| Formula | Space group | Case | Functional | N(E) within ~0.2 eV of EF [states/eV per atom] |
|---|---|---|---|---|
| Rh5Zn(101) slab | P4/mmm | 13.1 Å thick | HSE12s | 0.785 |
| PtAg | - | (110) film, about 8 Å thick ({100} on the underlying cubic axes) | HSE06 | 0.324 |